Simulation summary

r2SCAN+rVV10 predicts that ThMo6Se3S5 in R3 has an energy of formation of -1.02 eV/atom.
DFT (r2SCAN) predicts that SrRuIn4 in Pmma has a density of 7.36 g/cm³, an energy above competing phases of 70 meV/atom, a cohesive energy of 3.30 eV/atom and a states at Fermi level of 0.61 per eV per atom.
DFT (r2SCAN) gives Mn4FeGa3 in P4/mmm a shear modulus of 63 GPa and a Young's modulus of 155 GPa.
DFT (r2SCAN) gives HfTa9O25 in P-1 (remark: the magnetic order is undecided) a net moment of 0.03 μB/atom.
DFT (r2SCAN) predicts that RhAuSn3 in R3m has an energy of formation of -0.24 eV/atom.
r2SCAN+rVV10 gives MgIn2Se2S2 in R-3m a density of 4.43 g/cm³, an energy above competing phases of 9 meV/atom and a cohesive energy of 3.64 eV/atom.
DFT (r2SCAN) predicts that Gd3ScO6 in Cmc2_1 (remark: the magnetic order is undecided) has a net moment of 0.00 μB/atom.
r2SCAN+rVV10 predicts that Sr5GeTe3 in Cmcm has a theoretical band gap of 0.29 eV.
r2SCAN+rVV10 predicts that (As2H4)(H2S)6(As4S4)4 in P-1 has a bulk modulus of 10 GPa.
DFT (r2SCAN) predicts that NaV3N4 in P-3m1 has a volume of 9.4 Å³/atom.
DFT (r2SCAN) gives Ba4CaZnSe2O12 in R-3m an energy of formation of -2.15 eV/atom.
r2SCAN+rVV10 predicts that Ag2Hg4Ni3F30 in P-3 has a net moment of 0.00 μB/atom.
r2SCAN+U gives t-BaSnF4 a theoretical least direct gap of 4.06 eV.
hybrid DFT (HSE06) predicts that ZnBe3O4 in P-43m has a theoretical band gap of 6.27 eV.
DFT (r2SCAN) gives CuGe4Te4(210) surface in P-43m (remark: perhaps lowered by a distortion) a surface energy of 0.16 J/m2.
DFT (r2SCAN) predicts that Cu15Se8 in P2_1 has a net moment of 0.00 μB/atom.